Calculated properties

## 4H-silicon carbide, point defect H_C, 4H, C k site, +1 charge state, off-center H, free-carrier scattering neglected, defect concentration 1×10²⁰ cm⁻³, directionally averaged
PBEsol (partly with r²SCAN force constants) + T-matrix and Boltzmann transport results
remark: the same calculation in r2SCAN missed its lab check on dopants that give free carriers; the defect's scattering is probably a little low; from a small supercell, whose images affect the defect strongly; rough, as an atom is too loosely held to be harmonic
κL (300 K, defect IFC perturbation only): 113 W/m-K

## non-crystalline TiO2 with 4.1 surface OH groups per square nanometer, reaction O-H* + Ru(EtCp)2 → O-Ru(EtCp)* + EtCpH (Ru(EtCp)2 = bis(ethylcyclopentadienyl)ruthenium) at a full inhibitor layer of acetic acid (bound by AcOH + OH* → C2H3O2* + H2O; 4.1 per nm²), less one molecule per cell,, supercell area of 1.46 nm²
r²SCAN+rVV10 results
remark: an unconfirmed saddle; one patch of a glass that a learned potential made
transition-state Bader charge of the reacting O atom: -1.10 e
transition-state Bader charge of the reacting H atom: 0.44 e
transition-state Bader charge of the reacting Ru atom: 0.80 e
transition-state Bader charge of the reacting C atom: -0.18 e

## normal O site near the interface of an amorphous HfO2 film on amorphous In3GaZn2O8, 0.4 Å into the amorphous HfO2 from interface 1, total charge +1, reaction: O-H → H on another O, sought towards the channel's middle
HSE06 + transition-state theory with a kT/h prefactor results
remark: one path at one site in one model; not checked against measurements
log10(k_rev/s⁻¹) with zero-point energy correction at 125 °C: 9.2
log10(k_rev/s⁻¹) with zero-point energy correction at 400 °C: 11.0

## InGaZnO4 (amorphous, low density, 5.53 g/cm³), O atom (neighbours Ga at 1.85 Å (which has 4 O), Ga at 1.87 Å (4 O), Zn at 2.02 Å (4 O)), defect-free, melt-quenched sample 2, broadened by 1 eV, energy scale aligned to the experimental peak of ZnO
LAK with a full core hole on r²SCAN geometries results
remark: such values missed their lab check; a learned potential made the glass
photon energy at which the O K-edge absorption cross section first reaches 0.25 Mb: 532.29 eV
O K-edge absorption centroid position in the 528–548 eV window: 538.45 eV
O K-edge XANES peak energy (peak 1 of 2): 535.7 eV
photon energy of O K-edge absorption peak 2 of 2: 543.6 eV

## an isolated pair of neutral F and Cl atoms, lowest electronic state found, relative to the separate atoms
scalar-relativistic r²SCAN results
remark: not checked against measurements
interatomic potential energy U(r) at r = 0.35 Å: 1005.8 eV
interatomic potential energy U(r) at r = 0.4 Å: 728.5 eV
interatomic potential energy U(r) at r = 0.45 Å: 547.5 eV
interatomic potential energy U(r) at r = 0.5 Å: 421.5 eV
interatomic potential energy U(r) at r = 0.6 Å: 243.5 eV
interatomic potential energy U(r) at r = 0.7 Å: 134.2 eV

## the reaction H2O* + Cl* → HCl* + OH* on Si-terminated C49-TiSi2(021) (axes a < c < b)
rev-vdW-DF2 results
remark: this method missed its lab check
activation energy Ea (reference: reactants adsorbed separately): 0.70 eV

## H transfer from adsorbed NH3 to adsorbed acac, giving Hacac* + NH2*, on Ni(111), Hacac: acetylacetone (enol), acac: acetylacetonate
rev-vdW-DF2 results
remark: this method missed its lab check
activation energy Ea (reference: reactants adsorbed separately): 0.98 eV

## O vacancy at the 180° domain wall on (100) in polar orthorhombic (Pca2₁) Hf0.5Zr0.5O2, with the tetragonal pattern reversed and the polar layers in register, cations ordered in planes that alternate along c, charge 0, defect at (0.25, 0.75, 0.25) of the non-polar parent's cell, 3-fold O site, one defect per 51 Å² of wall
r²SCAN on r²SCAN+rVV10 geometries results
remark: not checked against measurements; the two domains differ here, though by symmetry they shouldn't; the wall doesn't stay at some places; the wall slides freely from some places
defect binding energy at the domain wall, where positive values favour binding: 0.291 eV

## bixbyite In2O3 (Ia-3), Hf on In's site next to interstitial O, charge +1, on the In site with 6 O at 2.13 to 2.23 Å
r²SCAN results
Bader charge on a single In atom at 3.0 Å from the defect centre: 1.94 e
Bader charge on a single O atom at 3.1 Å from the defect centre: -1.32 e
Bader charge on a single In atom at 3.2 Å from the defect centre: 1.95 e
Bader charge on a single In atom at 3.4 Å from the defect centre: 1.94 e
Bader charge on a single O atom at 3.5 Å from the defect centre: -1.28 e
2-atom average of the O net atomic charge (Bader) at 3.6 Å from the defect center: -1.27 e

## Ta (tantalum) (Im-3m, #229), point defect Cd_Ta
PBEsol + defect scattering theory results
specific residual resistivity (dilute limit): 5.01 μΩ cm per at.%

## F⁻-induced Ge–O bond scission of GeH3-OH in water, with 3 extra explicit water molecules and 1 M etchant, via an associative route
ωB97M-V/C-PCM//B3LYP-D4 results
remark: this method missed its lab check; the change with temperature is unreliable; rough, as its top isn't a saddle
log10 of the reaction rate per bond in 1/s from the Eyring equation at 80 °C with 1 M etchant: -1.4

## O vacancy in the vicinity of the a-InGaZnO4/a-HfO2 interface, 1.1 Å into the amorphous HfO2 from interface 1, total charge +1, reaction: H in the O vacancy → the vacancy + H on a nearby anion
r²SCAN + transition-state theory with a kT/h prefactor results
remark: one path at one site in one model; may include a change elsewhere in the stack; not checked against measurements
order of magnitude, log10(k/s⁻¹), of the forward rate with zero-point vibrational energy correction at 125 °C: -20.0
order of magnitude, log10(k/s⁻¹), of the forward rate with zero-point vibrational energy correction at 400 °C: -6.3

## wurtzite Al0.75Sc0.25N with Mg on 6.25% of the cation sites and compensating vacancies on 2.08% of the N sites, 0 GPa, Al33Sc12Mg3N47 quasirandom supercell, single configuration
HSE results
remark: this method missed its lab check
calculated E_gap (counting any defect levels): 2.52 eV

## amorphous In-Zn oxide (In:Zn = 1:3), O atom (bonded to 4 Zn; 3.55 Å from the defect) at an O vacancy holding one H (charge +1; as H on metal; the missing O was bonded to 1 In and 3 Zn; nearest metals Zn at 1.9 Å, Zn at 2.0 Å, In at 2.3 Å, Zn at 2.4 Å and Zn at 3.1 Å)
HSE06 on r²SCAN geometries results
remark: such values missed their lab check; a learned potential made the glass
NQCC C_Q for ¹⁷O: 0.95 MHz

## α-alumina, H_i–Ge_Al pair, most stable configuration of each charge state
HSE results
remark: the supercell may bias an open shell's anisotropy; not checked against measurements
change in defect formation energy at -1.5% volumetric strain under hydrostatic deformation, charge state -1, Fermi level at the VBM: 297 meV
change in defect formation energy at +1.5% volumetric strain under hydrostatic deformation, charge state -1, Fermi level at the VBM: -293 meV
ΔE_form (-2% biaxial strain, (001) plane, q = -1, EF at VBM): 716 meV
ΔE_form (+2% biaxial strain, (001) plane, q = -1, EF at VBM): -912 meV
change in defect formation energy at -1% strain under uniaxial stress along [100], charge state -1, Fermi level at the VBM: 121 meV
change in defect formation energy at +1% strain under uniaxial stress along [100], charge state -1, Fermi level at the VBM: -164 meV

## amorphous SiO2 with 4.1 OH per nm², reaction O-H* + GeH4 → O-GeH3* + H2, 1.45 nm² cell
optB88-vdW//r²SCAN+rVV10 results
remark: r2SCAN+rVV10 missed its lab check on barriers; one patch of a glass that a learned potential made; the slab has a lower form
saddle-point energy relative to the isolated reactants: 1.19 eV